DFT results

Q: What does the study of adsorption in HSE06 (starting from r²SCAN's structures) give for the AgCuZnSiS<sub>4</sub>(100) surface (Pna2<sub>1</sub>)?
A: The ΔE<sub>ads</sub>(CO) at the HSE06 level is -0.44 eV.

Q: What does r²SCAN give for MoSb<sub>2</sub>O<sub>8</sub> (P2<sub>1</sub>) (element: O)?
A: The E<sub>f</sub>(V_O) at the surface is 1.69 eV.